First-principles data

Within r2SCAN+U, ordered Mg$_{0.5}$Cd$_{0.5}$Cr$_{2}$O$_{4}$ [No. 216] is found to have a net magnetic moment μ of 0.00 Bohr magnetons per atom. Within r2SCAN+U, SrLaCrO$_{4}$ (strontium lanthanum chromium oxide) [No. 107] is found to have a net magnetic moment μ of 0.00 Bohr magnetons per atom. MgNiIrGa intermetallic [No. 216] was studied in r²SCAN, where its net magnetic moment μ equals 0.08 Bohr magnetons per atom. Fe2RhSi [P42/mmc] was studied in r²SCAN, where its net magnetic moment μ equals 1.38 Bohr magnetons per atom. Within r²SCAN, K$_{2}$Fe$_{3}$Se$_{4}$ (potassium iron selenide) [No. 72] is found to have a net magnetic moment μ of 0.00 Bohr magnetons per atom. Within HSE06, BaAgAs [P63/mmc] is found to have a net magnetic moment μ of 0.00 Bohr magnetons per atom. full-Heusler Fe$_{2}$VAl was studied in PBEsol, where its net magnetic moment μ equals 0.00 Bohr magnetons per atom. rhombohedral lanthanum orthoferrite [No. 167] was studied in r2SCAN+U, where its net magnetic moment μ equals 0.00 Bohr magnetons per atom. Measurements on LaFeO3 (orthorhombic perovskite, Pnma) find a saturation moment per atom of 0.0088 μB (single crystal, in a saturating field, weak ferromagnetic moment of canted antiferromagnet). Within r2SCAN+rVV10, TaNi2Te3 [P21/m] is found to have a net magnetic moment μ of 0.00 Bohr magnetons per atom. PtAsP [No. 198] was studied in r²SCAN, where its net magnetic moment μ equals 0.00 Bohr magnetons per atom. Within r2SCAN+rVV10, Sr$_{2}$ZrCl$_{8}$ (strontium zirconium chloride) [No. 14] is found to have a net magnetic moment μ of 0.00 Bohr magnetons per atom. molybdenum dibromide dioxide [No. 8] was studied in r2SCAN+rVV10, where its net magnetic moment μ equals 0.00 Bohr magnetons per atom.